At the r2SCAN level, W4Fe2Ge (I4/mmm) (remark: the magnetic order is undecided) shows a magnetic moment of 0.77 μB per atom.
At the r²SCAN+rVV10 level, BaHg3Sc2Ru2O12 (Pn-3) shows a bulk modulus of 183 GPa.